Computed values

compound & space group & case & method & remark & E$_{surf}$ [J m⁻²] \\
\hline
CdZnTe2 & Pmc21 & (110) surface, 11.5 Å film & PBEsol & - & 0.3 \\
RuPt(11-20) surface & R-3m & 8.1 Å slab & r2SCAN & - & 2.5 \\
Zr$_2$TiAu(110) surface & P4/mmm & 8.8 Å slab & LDA & doubtful: it includes the strain energy of another functional's geometry & 1.8 \\
chalcopyrite zinc germanium dinitride(110) surface & - & 6.4 Å slab & HSE06 & - & 1.9 \\
Sc$_5$PdNi$_4$(110) surface & P4/mmm & 4.5 Å slab & HSE06 & doubtful: it includes the strain energy of another functional's geometry & 1.2 \\
Ta$_2$MoPd(110) surface & P4/mmm & 4.6 Å slab & PET-OMat-S (machine-learned potential) & - & 2.0 \\
Sc$_2$Pt$_2$In(101) surface & P4/mbm & 12.1 Å slab & PBEsol & - & 1.5 \\
BiIn$_2$GaS$_6$(010) surface & P2$_1$/m & 3.8 Å slab & PET-OMat-S (machine-learned potential) & - & 0.1 \\
In$_5$N$_2$PAs$_2$(100) surface & Imm2 & 7.8 Å slab & LDA & doubtful: it includes the strain energy of another functional's geometry & 0.7 \\
Cd2OSe & Pnma & (100) surface, 15.0 Å film & r2SCAN+D4 & doubtful: it includes the strain energy of another functional's geometry & 0.6 \\
orthorhombic TlO$_4$Cl(010) surface & Pnma & 8.6 Å slab & HSE06 & - & 0.1 \\
Mn$_2$Co$_3$Ge(10-10) surface & P-3m1 & 3.5 Å slab & HSE06 & doubtful: it includes the strain energy of another functional's geometry & 1.7 \\